We ran r2SCAN on rhombohedral Co2Ga3Ru3 (R3m, rhombohedral) and found that its modulus of rigidity is 79 GPa and its Young modulus is 209 GPa.